Computed values

When H atom transfer from adsorbed AlH(CH3)2Cl to the Al-terminated Al3Ta(110) surface, leaving Al(CH3)2Cl* is calculated with harmonic transition-state theory on rev-vdW-DF2 (remark: this method missed its lab check on barriers), the log10 k_fwd (s⁻¹) at 200 °C is 7.9, the log10 k_fwd (s⁻¹) at 300 °C is 8.5, the log10 k_fwd (s⁻¹) at 400 °C is 9.0 and the log10 of the reverse rate constant in s⁻¹ at 300 °C, per site at unit coverages is 9.7. We ran harmonic transition-state theory on r2SCAN+rVV10//rev-vdW-DF2 on the reaction Ir(CH2CHCHCH)(Cp)* → Ir(Cp)* + CH2CHCHCH* on Ir(100) (remark: the same calculation in rev-vdW-DF2 missed its lab check on barriers) and found that its log10 k_fwd (s⁻¹) at 200 °C is 9.0, its log10 k_fwd (s⁻¹) at 300 °C is 9.7, its log10 k_fwd (s⁻¹) at 400 °C is 10.2 and its log10 of the reverse rate constant in s⁻¹ at 300 °C, per site at unit coverages is 1.8.